HSE06 run on SrAg2Te2 (#164), point defect Sr_i^{0}, 45-atom cell, chemical potentials of the pure elements (remark: doubtful: it includes the strain energy of another functional's geometry) finished: formation energy = 1.32 eV